{"formula": "the reaction cyclo[C(CH2CH3)CH2CH2CH2CH]* → cyclo[C(CH2CH3)CH2CH2CHCH]* + H* on Ir(111)", "xc": "r2SCAN+rVV10//rev-vdW-DF2", "remark": "the same calculation in rev-vdW-DF2 missed its lab check", "E_a from the adsorbed reactant [eV]": 0.39, "saddle-point energy with respect to the gaseous reactant [eV]": -1.44}
{"formula": "Ti(C6H6)2 on the silicon-terminated (021) surface of C49-phase TiSi2 (lattice parameters a < c < b)", "xc": "rev-vdW-DF2", "ΔZPVE on adsorption [eV]": 0.05, "Bader net charge Q_ads [e]": 0.36, "work function shift on adsorption at 1 adsorbate per 1.9 nm² [eV]": -1.11, "highest harmonic vibrational frequency of the adsorbate [1/cm]": 3131}